Computed values

crystal, system, functional, remark, result
SiF₄ on the fluorinated rutile SnO₂(110) surface carrying 4.7 terminal and 4.7 bridging F atoms per nm², associative (non-dissociative) adsorption at 0.78 nm⁻², HSE06-D3//r2SCAN+rVV10, not checked against measurements; depends on the slab's thickness, adsorbate binding energy Eb (more negative = stronger binding) -0.34 eV
amorphous oxide with a metal composition of In:Ga:Zn = 5:1:6, "O atom (neighbours Zn at 2.02 Å (which has 4 O), Ga at 2.07 Å (5 O), Zn at 2.10 Å (4 O), In at 2.21 Å (5 O); 3.83 Å from the defect) at an O vacancy (charge +2; the missing O was bonded to 4 Zn; nearest metals Zn at 2.0 Å, Zn at 2.1 Å, Zn at 2.1 Å, Zn at 2.3 Å and Ga at 3.3 Å), broadened by 1 eV, energy scale aligned to the experimental peak of ZnO", r2SCAN with half a core hole, not checked against measurements; a learned potential made the glass, "absolute height of the 1st of 4 peaks in the oxygen K-edge absorption spectrum 0.69 Mb; O K-edge XAS intensity at the top of peak 2 of 4 (as a cross section) 0.86 Mb; O K-edge XAS peak height (absolute cross section, 3rd of 4 peaks) 0.90 Mb; σ_abs at the 4th of 4 O K-edge maxima 0.98 Mb"